First-principles data

- WMoO6 (space group Imma): HSE06@PBE computed band gap 1.8 eV
- Ca2SnZrO6 (space group Fm-3m), at 20 GPa: PBEsol lowest optical phonon at the zone centre (negative if imaginary) -280.9 cm⁻¹